Simulation summary

Hf2ZrSnO8 (P1), +0.8% axial strain in the [001] direction / PET-OMat-S (machine-learned potential) / energy relative to the unstrained structure 0.489 meV atom⁻¹ / axial stress under uniaxial loading (tensile positive) 1.626 GPa
NiO, nanosheet, in-plane strain: -1.5%, biaxial / CHGNet 0.3.0 (machine-learned potential) / energy relative to the unstrained structure 3.440 meV atom⁻¹ / mean in-plane 2D stress (positive = tensile) -0.687 N/m
ordered In0.75Ga0.25N (P3m1), ε_biax = +3.6% in the (10-10) plane / GFN1-xTB (tight binding) / energy relative to the unstrained structure 17.87 meV atom⁻¹ / avg. in-plane stress (+ = tension) 4.765 GPa
TaW6Mo (P2/m), -2% biaxial strain in the (001) plane / PET-OMAD-S (machine-learned potential) / energy relative to the unstrained structure 17.37 meV atom⁻¹ / avg. in-plane stress (+ = tension) -8.909 GPa